Relaxed structures from a DFT study of C on As's site next to a vacancy of As in GaAs (F-43m)

They can include metastable forms and reference structures, such as a clean host or a free molecule. Learned potentials proposed many of the starting structures, and made any amorphous part.

A periodic cell (As106CGa108, charge +1, net moment 1 μB), relaxed in HSE06:
215
Lattice="0 0 -17.0037 17.0042 0 0 0 -17.0043 0" pbc="T T T"
Ga 14.156 -14.156 -16.995
Ga 2.824 -14.146 -16.995
Ga 0.001 -11.323 -17
Ga 2.841 -8.495 -16.987
Ga 8.47 -8.47 -17.001
Ga 3.328 -3.329 -16.998
Ga 8.494 -2.841 -16.987
Ga 14.147 -2.824 -16.996
Ga 11.323 -0.001 -17
As 4.279 -7.034 -15.65
As 7.034 -4.28 -15.651
As 1.478 -4.248 -15.66
As 4.247 -1.478 -15.66
As 1.426 -15.612 -15.618
As 7.083 -15.595 -15.587
As 12.752 -15.591 -15.591
As 9.917 -12.755 -15.589
As 15.591 -12.752 -15.591
As 4.254 -12.749 -15.583
As 1.422 -9.918 -15.583
As 7.082 -9.915 -15.588
As 12.755 -9.917 -15.589
As 9.915 -7.082 -15.588
As 15.596 -7.083 -15.587
As 12.749 -4.254 -15.584
As 9.918 -1.422 -15.584
As 15.613 -1.426 -15.619
Ga -0.002 -14.18 -14.18
Ga 5.666 -14.178 -14.172
Ga 11.334 -14.17 -14.168
Ga 2.838 -11.331 -14.165
Ga 8.499 -11.335 -14.17
Ga 14.17 -11.335 -14.168
Ga 0.004 -8.506 -14.168
Ga 5.668 -8.469 -14.2
Ga 11.335 -8.499 -14.171
Ga 2.854 -5.693 -14.184
Ga 8.469 -5.668 -14.201
Ga 14.179 -5.666 -14.173
Ga 5.693 -2.854 -14.184
Ga 0.052 -2.824 -14.207
Ga 11.331 -2.838 -14.165
Ga 2.824 -0.052 -14.207
Ga 8.505 -0.005 -14.168
Ga 14.18 0.001 -14.18
As 4.244 -15.619 -12.786
As 9.918 -15.59 -12.751
As 15.592 -15.592 -12.757
As 1.422 -12.76 -12.76
As 7.08 -12.758 -12.755
As 12.753 -12.753 -12.754
As 4.258 -9.9 -12.768
As 9.919 -9.919 -12.754
As 15.589 -9.918 -12.751
As 1.422 -7.084 -12.76
As 7.083 -7.083 -12.755
As 12.758 -7.08 -12.756
As 4.256 -4.256 -12.765
As 9.9 -4.258 -12.768
As 15.619 -4.244 -12.786
As 1.427 -1.427 -12.752
As 7.083 -1.422 -12.76
As 12.76 -1.422 -12.761
Ga 14.185 -2.839 -11.35
Ga 2.839 -14.185 -11.35
Ga 8.498 -14.173 -11.333
Ga 14.17 -14.17 -11.339
Ga 0.005 -11.337 -11.336
Ga 5.667 -11.331 -11.341
Ga 11.335 -11.335 -11.336
Ga 2.842 -8.497 -11.337
Ga 8.501 -8.501 -11.336
Ga 14.173 -8.498 -11.334
Ga 0.01 -5.664 -11.345
Ga 5.669 -5.669 -11.335
Ga 11.331 -5.667 -11.341
Ga 2.847 -2.847 -11.336
Ga 8.496 -2.842 -11.337
Ga 0.004 -0.004 -11.337
Ga 5.663 -0.01 -11.344
Ga 11.337 -0.005 -11.336
As 1.422 -15.591 -9.921
As 7.076 -15.596 -9.921
As 12.752 -15.588 -9.921
As 4.249 -12.759 -9.919
As 9.917 -12.754 -9.92
As 15.588 -12.753 -9.921
As 1.421 -9.911 -9.918
As 7.082 -9.918 -9.917
As 12.754 -9.917 -9.92
As 4.251 -7.08 -9.912
As 9.918 -7.082 -9.917
As 15.595 -7.076 -9.922
As 1.423 -4.254 -9.919
As 7.08 -4.251 -9.913
As 12.759 -4.25 -9.919
As 4.254 -1.424 -9.919
As 9.91 -1.422 -9.918
As 15.591 -1.422 -9.921
Ga 0.003 -14.169 -8.508
Ga 5.666 -14.183 -8.493
Ga 11.333 -14.171 -8.503
Ga 2.843 -11.321 -8.496
Ga 8.501 -11.337 -8.502
Ga 14.171 -11.333 -8.503
Ga 0.006 -8.489 -8.494
Ga 5.669 -8.499 -8.495
Ga 11.337 -8.501 -8.502
Ga 2.843 -5.659 -8.49
Ga 8.499 -5.669 -8.495
Ga 14.183 -5.666 -8.493
Ga 0.001 -2.843 -8.506
Ga 5.659 -2.843 -8.49
Ga 11.321 -2.843 -8.496
Ga 2.842 -0.002 -8.506
Ga 8.488 -0.006 -8.494
Ga 14.169 -0.004 -8.508
As 4.253 -15.616 -7.057
As 9.91 -15.589 -7.087
As 15.582 -15.583 -7.089
As 7.079 -12.756 -7.084
As 12.751 -12.751 -7.087
As 1.414 -12.744 -7.09
As 4.246 -9.893 -7.06
As 9.919 -9.919 -7.086
As 15.589 -9.911 -7.087
As 1.429 -7.071 -7.066
As 7.081 -7.082 -7.078
As 12.756 -7.079 -7.084
As 4.25 -4.25 -7.057
As 15.616 -4.253 -7.057
As 9.893 -4.246 -7.06
As 1.423 -1.423 -7.095
As 7.07 -1.429 -7.065
As 12.744 -1.415 -7.09
Ga 2.848 -14.151 -5.685
Ga 8.495 -14.174 -5.666
Ga 14.165 -14.165 -5.668
Ga 0.005 -11.32 -5.668
Ga 5.67 -11.329 -5.67
Ga 11.335 -11.335 -5.667
Ga 8.502 -8.502 -5.669
Ga 14.173 -8.496 -5.666
Ga 11.329 -5.67 -5.67
Ga 2.82 -2.821 -5.656
Ga 14.151 -2.848 -5.685
Ga 0.007 -0.007 -5.705
Ga 11.32 -0.005 -5.668
Ga 2.847 -8.455 -5.617
Ga 0.04 -5.66 -5.614
Ga 5.676 -5.676 -5.638
Ga 8.455 -2.847 -5.617
Ga 5.66 -0.04 -5.614
As 1.376 -15.563 -4.266
As 12.738 -15.583 -4.258
As 15.582 -12.738 -4.258
As 7.083 -9.917 -4.252
As 9.917 -7.083 -4.252
As 15.563 -1.377 -4.266
As 7.081 -15.6 -4.239
As 9.912 -12.753 -4.25
As 4.251 -12.749 -4.247
As 1.426 -9.91 -4.247
As 12.752 -9.912 -4.25
As 15.599 -7.081 -4.239
As 4.242 -7.015 -4.176
As 12.749 -4.251 -4.247
As 7.014 -4.242 -4.176
As 9.91 -1.426 -4.247
As 1.532 -4.264 -4.144
As 4.263 -1.532 -4.144
Ga 3.016 -16.808 -3.017
Ga 16.811 -3.014 -3.016
Ga 14.132 -16.991 -2.823
Ga 5.681 -14.158 -2.838
Ga 11.317 -14.176 -2.83
Ga 16.99 -14.132 -2.823
Ga 2.845 -11.321 -2.829
Ga 8.5 -11.329 -2.834
Ga 14.176 -11.317 -2.83
Ga 0.048 -8.467 -2.827
Ga 5.674 -8.488 -2.842
Ga 11.329 -8.5 -2.834
Ga 8.488 -5.674 -2.842
Ga 14.158 -5.681 -2.838
Ga 11.321 -2.845 -2.829
Ga 8.466 -0.048 -2.827
Ga 3.099 -5.48 -2.556
Ga 5.48 -3.1 -2.556
As 4.271 -15.58 -1.369
As 9.894 -15.612 -1.421
As 15.573 -15.573 -1.441
As 1.419 -12.738 -1.417
As 7.087 -12.75 -1.409
As 12.743 -12.744 -1.423
As 4.257 -9.907 -1.415
As 9.898 -9.898 -1.412
As 15.612 -9.894 -1.422
As 12.75 -7.087 -1.409
As 1.502 -7.039 -1.431
As 7.047 -7.047 -1.42
C 4.309 -4.309 -1.4
As 9.907 -4.257 -1.415
As 15.581 -4.271 -1.37
As 7.039 -1.502 -1.431
As 12.738 -1.42 -1.417
Ga 5.515 -5.515 -0.217
Ga 16.987 -16.986 -0.04
Ga 8.502 -14.178 0
Ga 5.665 -11.328 -0.002
Ga 11.324 -11.324 -0.001
Ga 14.178 -8.502 0
Ga 0.047 -5.715 -0.003
Ga 11.328 -5.665 -0.002
Ga 5.715 -0.047 -0.003

A periodic cell (As106CGa108, charge +1, net moment 1 μB), relaxed in HSE06:
215
Lattice="0 0 -17.0037 17.0042 0 0 0 -17.0043 0" pbc="T T T"
Ga 2.867 -14.143 -16.973
Ga 2.842 -8.499 -16.986
Ga 3.33 -3.327 -16.994
Ga 8.483 -2.827 -16.997
Ga 14.202 -2.787 -16.995
As 15.782 -1.349 -15.789
As 1.43 -15.617 -15.66
As 1.484 -4.254 -15.658
As 4.25 -1.474 -15.656
As 7.078 -15.595 -15.587
As 12.772 -15.596 -15.602
As 9.923 -12.761 -15.589
As 15.598 -12.752 -15.594
As 4.271 -12.722 -15.566
As 1.424 -9.919 -15.58
As 7.097 -9.908 -15.583
As 12.758 -9.918 -15.59
As 9.929 -7.068 -15.59
As 15.597 -7.079 -15.588
As 4.288 -7.035 -15.648
As 7.037 -4.276 -15.65
As 12.778 -4.227 -15.597
As 9.921 -1.418 -15.587
Ga 0.045 -2.79 -14.26
Ga 14.276 -0.015 -14.279
Ga 0.014 -14.2 -14.212
Ga 5.67 -14.173 -14.17
Ga 11.347 -14.182 -14.177
Ga 2.841 -11.324 -14.156
Ga 8.506 -11.339 -14.169
Ga 14.175 -11.34 -14.175
Ga 0.004 -8.504 -14.171
Ga 5.673 -8.469 -14.198
Ga 11.339 -8.496 -14.174
Ga 2.857 -5.696 -14.184
Ga 8.473 -5.661 -14.204
Ga 14.182 -5.653 -14.178
Ga 5.688 -2.85 -14.187
Ga 11.346 -2.829 -14.176
Ga 2.817 -0.031 -14.227
Ga 8.501 -0.003 -14.176
As 4.245 -15.617 -12.787
As 9.922 -15.591 -12.754
As 15.606 -15.598 -12.775
As 1.424 -12.771 -12.77
As 12.757 -12.756 -12.757
As 4.262 -9.892 -12.754
As 9.923 -9.915 -12.752
As 15.592 -9.919 -12.752
As 1.425 -7.082 -12.755
As 12.763 -7.073 -12.759
As 4.257 -4.252 -12.76
As 9.91 -4.246 -12.77
As 15.632 -4.219 -12.808
As 1.431 -1.423 -12.767
As 7.084 -1.42 -12.757
As 12.811 -1.402 -12.809
As 7.087 -12.756 -12.747
As 7.088 -7.074 -12.75
Ga 14.177 -14.183 -11.354
Ga 0.01 -5.645 -11.357
Ga 14.19 -2.83 -11.367
Ga 11.356 -0.009 -11.361
Ga 2.839 -14.188 -11.35
Ga 8.499 -14.179 -11.329
Ga 0.008 -11.347 -11.346
Ga 5.666 -11.335 -11.332
Ga 11.337 -11.338 -11.339
Ga 2.842 -8.493 -11.326
Ga 8.5 -8.5 -11.335
Ga 14.174 -8.496 -11.339
Ga 5.667 -5.662 -11.33
Ga 11.332 -5.663 -11.345
Ga 2.842 -2.837 -11.341
Ga 8.496 -2.838 -11.338
Ga 0.012 -0.006 -11.347
Ga 5.656 -0.009 -11.343
As 1.423 -15.593 -9.916
As 7.072 -15.598 -9.912
As 12.756 -15.591 -9.924
As 4.249 -12.766 -9.908
As 9.916 -12.754 -9.918
As 15.59 -12.759 -9.926
As 1.424 -9.922 -9.915
As 7.082 -9.915 -9.911
As 12.754 -9.914 -9.923
As 4.25 -7.068 -9.898
As 9.918 -7.076 -9.916
As 15.598 -7.065 -9.932
As 1.424 -4.243 -9.915
As 7.079 -4.24 -9.902
As 12.762 -4.239 -9.927
As 4.25 -1.419 -9.911
As 9.91 -1.41 -9.917
As 15.596 -1.418 -9.922
Ga 0.003 -14.171 -8.505
Ga 5.653 -14.199 -8.474
Ga 11.326 -14.179 -8.506
Ga 2.836 -11.337 -8.482
Ga 8.495 -11.342 -8.497
Ga 14.169 -11.338 -8.512
Ga 0.004 -8.487 -8.508
Ga 5.664 -8.498 -8.49
Ga 11.334 -8.501 -8.504
Ga 8.495 -5.665 -8.494
Ga 14.181 -5.66 -8.5
Ga 2.84 -5.641 -8.477
Ga 0.005 -2.83 -8.496
Ga 5.652 -2.833 -8.474
Ga 11.316 -2.839 -8.501
Ga 2.831 -0.007 -8.489
Ga 8.461 -0.014 -8.469
Ga 14.173 -0.003 -8.508
As 9.905 -15.593 -7.079
As 15.584 -15.582 -7.083
As 1.42 -12.766 -7.065
As 7.075 -12.761 -7.076
As 12.745 -12.752 -7.091
As 4.245 -9.897 -7.055
As 9.914 -9.917 -7.084
As 15.586 -9.907 -7.098
As 1.429 -7.075 -7.07
As 7.078 -7.076 -7.072
As 12.752 -7.074 -7.088
As 15.614 -4.252 -7.06
As 9.886 -4.235 -7.057
As 1.418 -1.42 -7.066
As 12.743 -1.412 -7.09
As 4.24 -15.625 -7.029
As 4.241 -4.226 -7.032
As 7.016 -1.407 -7.008
Ga 0.022 -16.976 -5.672
Ga 8.474 -14.19 -5.654
Ga 14.162 -14.16 -5.672
Ga 0.002 -11.317 -5.681
Ga 5.659 -11.34 -5.66
Ga 11.323 -11.342 -5.667
Ga 8.495 -8.502 -5.666
Ga 14.165 -8.5 -5.674
Ga 11.323 -5.665 -5.672
Ga 14.15 -2.846 -5.686
Ga 11.319 -0.006 -5.662
Ga 2.827 -14.195 -5.63
Ga 2.846 -8.456 -5.616
Ga 0.032 -5.672 -5.624
Ga 5.672 -5.664 -5.635
Ga 2.831 -2.79 -5.598
Ga 8.436 -2.839 -5.614
Ga 5.548 -0.063 -5.501
As 12.746 -15.583 -4.254
As 15.571 -12.713 -4.269
As 12.74 -9.909 -4.252
As 15.559 -1.373 -4.273
As 1.402 -15.602 -4.191
As 7.055 -15.609 -4.221
As 4.244 -12.755 -4.236
As 9.904 -12.762 -4.246
As 1.427 -9.912 -4.246
As 7.081 -9.921 -4.248
As 9.907 -7.073 -4.25
As 15.592 -7.09 -4.245
As 4.243 -7.012 -4.174
As 1.527 -4.288 -4.157
As 6.995 -4.22 -4.164
As 12.746 -4.25 -4.249
As 9.904 -1.423 -4.241
As 4.076 -1.447 -3.969
Ga 16.794 -3.044 -3.058
Ga 16.97 -14.134 -2.865
Ga 14.158 -16.972 -2.81
Ga 5.622 -14.204 -2.817
Ga 11.318 -14.18 -2.83
Ga 2.832 -11.333 -2.819
Ga 8.483 -11.347 -2.827
Ga 14.165 -11.312 -2.833
Ga 0.042 -8.473 -2.832
Ga 5.67 -8.489 -2.843
Ga 11.316 -8.498 -2.836
Ga 8.475 -5.657 -2.844
Ga 14.155 -5.685 -2.845
Ga 11.325 -2.836 -2.829
Ga 8.449 -0.052 -2.817
Ga 3.092 -5.483 -2.55
Ga 5.415 -3.062 -2.579
Ga 2.469 -0.067 -2.483
As 4.193 -15.621 -1.389
As 9.893 -15.612 -1.42
As 15.634 -15.593 -1.431
As 1.421 -12.759 -1.414
As 7.064 -12.772 -1.411
As 12.76 -12.758 -1.421
As 4.259 -9.908 -1.413
As 9.896 -9.909 -1.411
As 15.611 -9.896 -1.419
As 12.747 -7.087 -1.411
As 1.501 -7.049 -1.43
As 7.05 -7.044 -1.417
C 4.304 -4.311 -1.397
As 15.582 -4.277 -1.379
As 9.907 -4.245 -1.414
As 7.014 -1.495 -1.425
As 12.754 -1.416 -1.42
Ga 0.373 -0.057 -0.41
Ga 5.512 -5.51 -0.224
Ga 8.495 -14.18 0
Ga 14.194 -14.183 -0.008
Ga 0.011 -11.334 -0.009
Ga 5.676 -11.323 0
Ga 11.331 -11.335 -0.005
Ga 8.48 -8.465 0.001
Ga 14.178 -8.501 -0.002
Ga 0.051 -5.715 -0.009
Ga 11.342 -5.645 -0.007
Ga 5.677 -0.013 -0.018
Ga 11.332 -0.002 -0.006

A periodic cell (As106CGa108), relaxed in HSE06:
215
Lattice="0 0 -17.0037 17.0042 0 0 0 -17.0043 0" pbc="T T T"
Ga 2.869 -14.145 -16.976
Ga 2.848 -8.499 -16.984
Ga 3.332 -3.328 -16.997
Ga 8.486 -2.827 -16.994
Ga 14.203 -2.788 -16.995
As 15.78 -1.352 -15.787
As 1.43 -15.62 -15.664
As 4.288 -7.036 -15.65
As 1.487 -4.255 -15.66
As 7.038 -4.276 -15.652
As 4.253 -1.477 -15.658
As 7.079 -15.596 -15.589
As 12.774 -15.597 -15.605
As 9.924 -12.762 -15.592
As 15.6 -12.754 -15.598
As 4.271 -12.724 -15.57
As 1.425 -9.921 -15.584
As 7.097 -9.909 -15.586
As 12.759 -9.919 -15.593
As 9.93 -7.069 -15.592
As 15.599 -7.08 -15.59
As 12.778 -4.229 -15.598
As 9.923 -1.419 -15.589
Ga 0.048 -2.791 -14.259
Ga 14.277 -0.015 -14.276
Ga 0.015 -14.202 -14.213
Ga 5.672 -14.173 -14.171
Ga 11.35 -14.182 -14.177
Ga 2.844 -11.324 -14.157
Ga 8.509 -11.339 -14.171
Ga 14.179 -11.34 -14.176
Ga 0.009 -8.505 -14.172
Ga 5.676 -8.469 -14.197
Ga 11.342 -8.496 -14.175
Ga 2.862 -5.696 -14.183
Ga 8.476 -5.661 -14.203
Ga 14.186 -5.653 -14.179
Ga 5.694 -2.851 -14.186
Ga 11.349 -2.828 -14.174
Ga 2.819 -0.033 -14.229
Ga 8.505 -0.003 -14.175
As 4.247 -15.618 -12.79
As 9.924 -15.592 -12.757
As 15.607 -15.599 -12.777
As 1.426 -12.773 -12.774
As 12.759 -12.757 -12.759
As 4.263 -9.894 -12.757
As 9.925 -9.916 -12.755
As 15.594 -9.92 -12.755
As 1.427 -7.084 -12.758
As 7.089 -7.076 -12.753
As 12.764 -7.074 -12.762
As 4.259 -4.254 -12.763
As 9.91 -4.247 -12.773
As 15.633 -4.221 -12.81
As 1.432 -1.424 -12.769
As 7.086 -1.421 -12.759
As 12.81 -1.404 -12.81
As 7.088 -12.758 -12.75
Ga 2.841 -14.189 -11.35
Ga 14.179 -14.182 -11.353
Ga 0.015 -5.646 -11.358
Ga 14.193 -2.83 -11.366
Ga 11.36 -0.009 -11.359
Ga 8.503 -14.179 -11.33
Ga 0.011 -11.348 -11.346
Ga 5.669 -11.336 -11.334
Ga 11.34 -11.338 -11.339
Ga 2.845 -8.493 -11.326
Ga 8.503 -8.5 -11.336
Ga 14.177 -8.496 -11.341
Ga 5.672 -5.662 -11.329
Ga 11.335 -5.662 -11.346
Ga 2.847 -2.838 -11.342
Ga 8.501 -2.837 -11.336
Ga 0.015 -0.006 -11.347
Ga 5.66 -0.009 -11.344
As 1.424 -15.595 -9.918
As 7.074 -15.599 -9.915
As 12.758 -15.591 -9.926
As 4.25 -12.767 -9.911
As 9.918 -12.754 -9.92
As 15.592 -12.76 -9.928
As 1.425 -9.923 -9.917
As 7.083 -9.916 -9.914
As 12.757 -9.915 -9.925
As 4.252 -7.07 -9.902
As 9.92 -7.077 -9.919
As 15.6 -7.066 -9.935
As 1.425 -4.245 -9.918
As 7.081 -4.241 -9.906
As 12.763 -4.24 -9.93
As 4.252 -1.421 -9.914
As 9.912 -1.411 -9.919
As 15.597 -1.419 -9.925
Ga 0.007 -14.171 -8.504
Ga 5.657 -14.198 -8.475
Ga 11.33 -14.178 -8.505
Ga 2.839 -11.338 -8.482
Ga 8.498 -11.341 -8.498
Ga 14.172 -11.338 -8.511
Ga 0.007 -8.487 -8.508
Ga 5.667 -8.499 -8.49
Ga 11.336 -8.501 -8.505
Ga 8.498 -5.665 -8.494
Ga 14.183 -5.661 -8.502
Ga 2.844 -5.641 -8.478
Ga 0.01 -2.83 -8.498
Ga 5.658 -2.833 -8.474
Ga 11.32 -2.839 -8.501
Ga 2.836 -0.007 -8.49
Ga 8.467 -0.013 -8.47
Ga 14.176 -0.003 -8.508
As 9.906 -15.593 -7.081
As 15.584 -15.583 -7.086
As 1.421 -12.767 -7.067
As 7.076 -12.762 -7.078
As 12.747 -12.752 -7.093
As 4.246 -9.898 -7.057
As 9.916 -9.918 -7.086
As 15.589 -9.908 -7.099
As 1.431 -7.075 -7.072
As 7.079 -7.078 -7.075
As 12.754 -7.075 -7.09
As 15.615 -4.253 -7.064
As 9.887 -4.237 -7.06
As 1.42 -1.421 -7.07
As 12.744 -1.413 -7.092
As 4.242 -15.627 -7.032
As 4.243 -4.229 -7.036
As 7.02 -1.409 -7.013
Ga 0.024 -16.977 -5.675
Ga 8.479 -14.19 -5.655
Ga 14.166 -14.16 -5.671
Ga 0.006 -11.318 -5.679
Ga 5.662 -11.34 -5.66
Ga 11.327 -11.341 -5.667
Ga 8.498 -8.502 -5.666
Ga 14.168 -8.5 -5.674
Ga 11.324 -5.665 -5.672
Ga 14.152 -2.847 -5.688
Ga 11.322 -0.005 -5.662
Ga 2.831 -14.195 -5.631
Ga 2.848 -8.457 -5.614
Ga 0.033 -5.671 -5.625
Ga 5.676 -5.664 -5.635
Ga 2.835 -2.792 -5.6
Ga 8.44 -2.839 -5.614
Ga 5.555 -0.063 -5.505
As 12.747 -15.584 -4.257
As 15.573 -12.716 -4.271
As 12.742 -9.91 -4.253
As 9.908 -7.074 -4.251
As 15.562 -1.376 -4.275
As 1.402 -15.604 -4.195
As 7.057 -15.61 -4.224
As 4.244 -12.757 -4.238
As 9.905 -12.762 -4.248
As 1.428 -9.914 -4.248
As 7.082 -9.922 -4.249
As 15.595 -7.09 -4.245
As 4.244 -7.014 -4.177
As 1.528 -4.287 -4.156
As 6.997 -4.222 -4.168
As 12.747 -4.25 -4.25
As 9.905 -1.424 -4.244
As 4.081 -1.45 -3.976
Ga 16.804 -3.035 -3.052
Ga 16.975 -14.135 -2.865
Ga 14.16 -16.974 -2.812
Ga 5.625 -14.205 -2.819
Ga 11.322 -14.181 -2.83
Ga 2.836 -11.334 -2.817
Ga 8.486 -11.347 -2.828
Ga 14.17 -11.313 -2.833
Ga 0.048 -8.473 -2.831
Ga 5.673 -8.489 -2.841
Ga 11.32 -8.497 -2.837
Ga 8.478 -5.656 -2.843
Ga 14.159 -5.683 -2.846
Ga 11.326 -2.836 -2.827
Ga 8.452 -0.053 -2.817
Ga 3.096 -5.485 -2.551
Ga 5.42 -3.063 -2.58
Ga 2.472 -0.072 -2.49
As 4.192 -15.624 -1.393
As 9.895 -15.614 -1.422
As 15.634 -15.595 -1.436
As 1.421 -12.761 -1.418
As 7.064 -12.774 -1.413
As 12.762 -12.759 -1.423
As 4.259 -9.91 -1.415
As 9.898 -9.909 -1.413
As 15.613 -9.898 -1.422
As 1.504 -7.05 -1.431
As 12.75 -7.086 -1.413
As 7.05 -7.046 -1.42
C 4.306 -4.313 -1.399
As 15.588 -4.274 -1.38
As 9.907 -4.247 -1.416
As 7.016 -1.497 -1.426
As 12.755 -1.417 -1.422
Ga 0.369 -0.063 -0.41
Ga 5.517 -5.51 -0.222
Ga 8.498 -14.181 -0.001
Ga 14.198 -14.183 -0.008
Ga 0.016 -11.334 -0.009
Ga 5.679 -11.323 -0.001
Ga 11.335 -11.335 -0.007
Ga 8.483 -8.464 0.001
Ga 14.183 -8.501 -0.003
Ga 0.055 -5.715 -0.009
Ga 11.344 -5.645 -0.007
Ga 5.68 -0.014 -0.02
Ga 11.334 -0.002 -0.005
